Calculated properties

Task: estimate the rev-vdW-DF2 result for atomic carbon adlayer on the θ-CuAl2(101) surface with Al/Cu termination (slab cell with a surface area of 1.41 nm²) (remark: not checked against measurements; the surface itself rearranges).
Answer: mean reaction energy per adsorbate for forming the adlayer from CH4(g) and H2(g), at 0.7 nm⁻² 2.19 eV